First-principles data

| crystal | system | method | remark | result |
|---|---|---|---|---|
| glassy Ga2O3 | Ga atom (bonded to 4 O at 1.81 to 1.94 Å), non-defective cell, melt-quench realization 3 | LAK on r2SCAN geometries | such values missed their lab check; a learned potential made the glass | C_Q(⁷¹Ga) 22.5 MHz |
| glassy InGaZnO4 | Ga atom (with a share of the trapped electrons; neighbours O at 1.83, 1.89 and 1.91 Å; nearest metal In at 2.66 Å; 1.68 Å from the defect) at an O vacancy (charge 0; the missing O was bonded to 1 In, 1 Ga and 1 Zn; nearest metals In at 1.6 Å, Ga at 1.7 Å, Zn at 2.2 Å, Zn at 3.0 Å and Ga at 3.6 Å) | DFT-r2SCAN | such values missed their lab check; a learned potential made the glass | C_Q(⁷¹Ga) -11.5 MHz; EFG asymmetry parameter η 0.76 |
| non-crystalline In–Ga–Zn oxide with [In]:[Ga]:[Zn] = 1:3:2 | Ga atom (bonded to 4 O at 1.80 to 1.86 Å) (the higher in coupling of 2 such), non-defective cell, melt-quench realization 4 | HSE06 on r2SCAN geometries | such values missed their lab check; a learned potential made the glass | C_Q(⁷¹Ga) 20.4 MHz |